Simulation summary

AlPt₂ (space group Pnma), ε_biax = +1.5% in the (100) plane, all other strains zero by GGA-PBEsol -> N(E) within ~0.4 eV of E_F 0.381 states/eV per atom, strain energy E_s 10.07 meV per atom, half-trace of the in-plane stress tensor (compression negative) 7.221 GPa
SnCdZn₂Ca₂Ba (space group R3m) by SG4 -> N(E) within ~0.2 eV of E_F 0.667 states/eV per atom